According to PET-OMat-S+D3(BJ) (machine-learned potential), Ta2Cr2O11 (space group R-3m) (remark: without LO-TO splitting) has a highest phonon wavenumber at q = 0 (without LO–TO splitting) of 1056 cm^-1.

At the rVV10 level, Mg2Ga2S2Se3 (space group P-3m1) (remark: without LO-TO splitting) shows a highest phonon wavenumber at q = 0 (without LO–TO splitting) of 415 cm^-1.

According to PET-OMat-S (machine-learned potential), CdHg4SSe4 (space group I-4m2) (remark: without LO-TO splitting) has a highest phonon wavenumber at q = 0 (without LO–TO splitting) of 213 cm^-1.

At the DFT (PBEsol) level, AlB2P2As (space group C2) (remark: without LO-TO splitting) shows a highest phonon wavenumber at q = 0 (without LO–TO splitting) of 701 cm^-1.

At the DFT (PBEsol) level, Ta2VW3 (space group P4/mmm) (remark: without LO-TO splitting) shows a highest phonon wavenumber at q = 0 (without LO–TO splitting) of 301 cm^-1.

According to DFT (PBEsol), intermetallic TaNb3Mo (space group P-1) (remark: without LO-TO splitting) has a highest phonon wavenumber at q = 0 (without LO–TO splitting) of 222 cm^-1.

According to MACE-MPA-0 (machine-learned potential), Sc2Zr3N4 (scandium zirconium nitride) (space group P-3m1) (remark: without LO-TO splitting) has a highest phonon wavenumber at q = 0 (without LO–TO splitting) of 541 cm^-1.

According to PET-MAD-S 1.6 (machine-learned potential), intermetallic BaZn2AlSn (space group I4mm) (remark: without LO-TO splitting) has a highest phonon wavenumber at q = 0 (without LO–TO splitting) of 255 cm^-1.

At the MACE-MPA-0 (machine-learned potential) level, VW2CN2 (space group P-6m2) (remark: without LO-TO splitting) shows a highest phonon wavenumber at q = 0 (without LO–TO splitting) of 475 cm^-1.

At the PET-OMat-S (machine-learned potential) level, double perovskite La2CoPtO6 (remark: without LO-TO splitting) shows a highest phonon wavenumber at q = 0 (without LO–TO splitting) of 569 cm^-1.

According to PET-OMAD-S (machine-learned potential), intermetallic Mg3Y3AuCu2 (space group P-62m) (remark: without LO-TO splitting) has a highest phonon wavenumber at q = 0 (without LO–TO splitting) of 274 cm^-1.

At the DFT (PBEsol) level, intermetallic Mg4Pt2PdAg (space group R-3m) (remark: without LO-TO splitting) shows a highest phonon wavenumber at q = 0 (without LO–TO splitting) of 298 cm^-1.

According to DFT (PBEsol), intermetallic Ir4Rh3 (space group I4/mmm) (remark: without LO-TO splitting) has a highest phonon wavenumber at q = 0 (without LO–TO splitting) of 225 cm^-1.

At the DFT (PBEsol) level, HgZn4S4Se (space group Imm2) (remark: without LO-TO splitting) shows a highest phonon wavenumber at q = 0 (without LO–TO splitting) of 315 cm^-1.

According to DFT (PBEsol), LaMn3Ge2 (lanthanum manganese germanide) (space group P6_3/mmc) (remark: without LO-TO splitting) has a highest phonon wavenumber at q = 0 (without LO–TO splitting) of 281 cm^-1.

According to DFT (PBEsol), VNbCSn (space group P-6m2) (remark: without LO-TO splitting) has a highest phonon wavenumber at q = 0 (without LO–TO splitting) of 659 cm^-1.

At the MACE-MPA-0 (machine-learned potential) level, intermetallic TiVWMn (space group F-43m) (remark: without LO-TO splitting) shows a highest phonon wavenumber at q = 0 (without LO–TO splitting) of 248 cm^-1.

According to PET-MAD-S 1.6 (machine-learned potential), intermetallic Pt8Pd (space group I4/mmm) (remark: without LO-TO splitting) has a highest phonon wavenumber at q = 0 (without LO–TO splitting) of 170 cm^-1.

According to DFT (PBEsol), ordered In0.2Ga0.8As0.2Sb0.8 (space group Cm) (remark: without LO-TO splitting) has a highest phonon wavenumber at q = 0 (without LO–TO splitting) of 240 cm^-1.

At the DFT (PBEsol) level, intermetallic SrCa4Ag2 (space group P2_1/m) (remark: without LO-TO splitting) shows a highest phonon wavenumber at q = 0 (without LO–TO splitting) of 231 cm^-1.

At the PET-OMAD-S (machine-learned potential) level, MgSc2Au4In (space group R-3m) (remark: without LO-TO splitting) shows a highest phonon wavenumber at q = 0 (without LO–TO splitting) of 259 cm^-1.

According to DFT (PBEsol), intermetallic ZrInSn (space group Cmcm) (remark: without LO-TO splitting) has a highest phonon wavenumber at q = 0 (without LO–TO splitting) of 212 cm^-1.

At the DFT (PBEsol) level, intermetallic Au2InSn (space group R3m) (remark: without LO-TO splitting) shows a highest phonon wavenumber at q = 0 (without LO–TO splitting) of 141 cm^-1.

At the DFT (PBEsol) level, In5N2PAs2 (space group R3m) (remark: without LO-TO splitting) shows a highest phonon wavenumber at q = 0 (without LO–TO splitting) of 506 cm^-1.

At the MACE-MPA-0 (machine-learned potential) level, Ba3IrO6 (barium iridium oxide) (space group C2/m) (remark: not the ground state; without LO-TO splitting) shows a highest phonon wavenumber at q = 0 (without LO–TO splitting) of 657 cm^-1.

According to PET-OMat-S (machine-learned potential), intermetallic CaScNi2Al4 (space group Amm2) (remark: without LO-TO splitting) has a highest phonon wavenumber at q = 0 (without LO–TO splitting) of 354 cm^-1.

At the PET-MAD-S 1.6 (machine-learned potential) level, intermetallic Zr4NbZn5 (space group P4/mmm) (remark: without LO-TO splitting) shows a highest phonon wavenumber at q = 0 (without LO–TO splitting) of 203 cm^-1.

At the PET-OMat-S (machine-learned potential) level, intermetallic Fe2Co3Pt5 (space group P4/mmm) (remark: without LO-TO splitting) shows a highest phonon wavenumber at q = 0 (without LO–TO splitting) of 245 cm^-1.

At the DFT (PBEsol) level, Ba3In2Ge4 (barium indium germanide) (space group C2/m) (remark: without LO-TO splitting) shows a highest phonon wavenumber at q = 0 (without LO–TO splitting) of 195 cm^-1.

According to PET-OMat-S (machine-learned potential), La3PSe2 (space group Immm) (remark: without LO-TO splitting) has a highest phonon wavenumber at q = 0 (without LO–TO splitting) of 252 cm^-1.

At the MACE-MPA-0 (machine-learned potential) level, intermetallic NbNi8 (space group I4/mmm) (remark: without LO-TO splitting) shows a highest phonon wavenumber at q = 0 (without LO–TO splitting) of 261 cm^-1.

At the DFT (PBEsol) level, MgCuAs (magnesium copper arsenide) (space group P3m1) (remark: without LO-TO splitting) shows a highest phonon wavenumber at q = 0 (without LO–TO splitting) of 307 cm^-1.